Calculated properties

Cu vacancy in Cu2Al3 (space group P-3m1) was studied in r²SCAN (remark: not checked against measurements; a lower path may exist), where its migration volume along c equals 4.0 Å3, its attempt frequency ν* along the c axis (Vineyard) equals 180 THz and its magnitude of the imaginary frequency at the saddle point along c equals 2.0 THz.
Within harmonic transition-state theory on optB88-vdW//rev-vdW-DF2, the reaction Al(EtCp)(CH3)2* → Al(EtCp)(CH3)* + CH3* on Al-terminated RuAl(100) (remark: the same calculation in rev-vdW-DF2 missed its lab check on barriers) is found to have a log10 of the forward rate constant in s⁻¹ at 200 °C of 3.3, a log10 of the forward rate constant in s⁻¹ at 300 °C of 5.1, a log10 of the forward rate constant in s⁻¹ at 400 °C of 6.4, a lg(k<sub>rev</sub>/s⁻¹) at 300 °C, site-normalised, unit coverages of 6.2 and a reactive sticking coefficient at 300 °C (log10) of 0.0.
Interstitial O in alpha-Al2O3 (space group R-3c) (charge -1, spin 1/2, about C2 symmetry, nucleus: Al with 6 O at 1.86 to 1.99 Å, 2.78 Å from the atom with the most spin, mean of 2 alike) was studied in DD-PBE0 on HSE06 geometries (remark: this charge is never the stable one; the sign means little, as η is near 1), where its ²⁷Al nuclear quadrupole coupling constant (NQCC) equals -1.24 MHz.
The ligand transfer O* + SO2Cl2 → O-SO2Cl* + Cl*, which hands Cl to a top Mg atom (originally bonded to 5 O) on bare MgO(100) surface (lateral cell area of 1.41 nm²) was studied in r2SCAN+rVV10 (remark: the ligand ends on another atom), where its Cl-Mg distance in the product between the atoms that were meant to bond equals 3.77 Å and its length of the S–O bond formed in the reaction, in the product geometry equals 1.55 Å.
Yttrium on the zirconium site in monoclinic ordered Hf<sub>0.5</sub>Zr<sub>0.5</sub>O<sub>2</sub> (space group Pc) (atomically ordered alloy, global-minimum geometry for each charge state q) was studied in r²SCAN (remark: not checked against measurements), where its Ω<sub>rel</sub> for q = -1 with E<sub>F</sub> at the valence-band maximum equals 6.6 Å3, its V<sub>rel</sub> (q = -1, E<sub>F</sub> = CBM) equals 4.5 Å3, its strain derivative of the defect formation energy, dE_f/dε, for biaxial tension in the (001) plane, q = -1, E<sub>F</sub> at the VBM equals -107 meV/% and its formation energy change per unit tensile strain under [100] uniaxial stress, q = -1, E<sub>F</sub> at the valence band maximum equals -5 meV/%.
A defect pair of an interstitial hydrogen atom and carbon on the nitrogen site in wurtzite AlN (charge -1, spin 1/2, about Cs symmetry, nucleus: H with 1 C at 1.76 Å and 1 Al at 1.80 Å, part of the defect and with the most spin) was studied in r2SCAN on HSE06 geometries (remark: this charge is never the stable one), where its ¹H Fermi contact coupling equals 721 MHz, its ¹H anisotropic hyperfine constant b (A∥ = a + 2b) equals 6.50 MHz and its spin density integrated over the atom's Voronoi cell equals 0.389 electrons.
the Nb(C<sub>2</sub>H<sub>5</sub>)F<sub>4</sub>···Zn(C<sub>2</sub>H<sub>5</sub>)F product complex formed by gas-phase ligand exchange between NbF<sub>5</sub> and Zn(C<sub>2</sub>H<sub>5</sub>)<sub>2</sub> (spin multiplicity 1) was studied in ωB97M-V//ωB97X-D3(BJ) (remark: not checked against measurements), where its enthalpy relative to the separated reactants at 298 K equals -72.5 kJ mol⁻¹.
Within LAK on r2SCAN geometries, a Ga atom (neighbours O at 1.82, 1.82 and 1.85 Å; nearest metal Ga at 2.90 Å; 2.4 Å from the defect) at an O vacancy holding one H (charge 0; as H on metal; the missing O was bonded to 1 In, 1 Ga and 1 Zn; nearest metals Zn at 1.7 Å, In at 2.0 Å, Ga at 2.4 Å, Ga at 3.4 Å and Ga at 3.6 Å) in amorphous InGaZnO<sub>4</sub> generated with a cooling rate of 3 K/ps (remark: not checked against measurements; a learned potential made the glass; the isotropic part lacks core polarization; this form is never the stable one in HSE06) is found to have an isotropic hyperfine parameter for ⁶⁹Ga of 740 MHz, a principal ⁶⁹Ga hyperfine coupling constant of smallest magnitude of 686 MHz, a gallium-69 principal hyperfine parameter A of intermediate magnitude of 693 MHz and a principal ⁶⁹Ga hyperfine coupling constant of largest magnitude of 840 MHz.
Within rev-vdW-DF2//r2SCAN+rVV10, tetraisopropoxohafnium adsorbed on pristine Mo(110) (lateral cell area: 1.54 nm²) (remark: this method missed its lab check on desorption) is found to have a non-dissociative adsorption energy (negative if bound) of -3.17 eV.
Within ωB97X-D3(BJ), gaseous AlF2 (name: aluminium difluoride) is found to have a harm. freq. (mode 1/3, ascending) of 236 cm⁻¹, a harm. freq. (mode 2/3, ascending) of 753 cm⁻¹ and a harm. freq. (mode 3/3, ascending) of 896 cm⁻¹.
Within LAK on r2SCAN geometries, an In atom (bonded to 6 O; 3.92 Å from the defect) at an O vacancy holding one H (charge +1; as H on metal; the missing O was bonded to 4 In; nearest metals In at 1.9 Å, In at 2.2 Å, In at 2.3 Å, In at 2.5 Å and In at 3.7 Å) in amorphous-phase In<sub>2</sub>O<sub>3</sub> (remark: such values missed their lab check, which had only other elements; a learned potential made the glass) is found to have a ¹¹⁵In C_Q of -135 MHz.
Within r2SCAN+rVV10, the reaction Cl* + H* → HCl(g) (recombinative desorption) with one atom from each of two neighbouring top atoms that aren't dimerised (SiH-Cl and SiH-H) on otherwise H-covered Si(001)-2×1, strained by +1.5% in its plane (2.44 nm² cell) is found to have a ZPE correction to the barrier of -0.09 eV and a ZPE correction to the reaction energy, with separated products as the final state of -0.07 eV.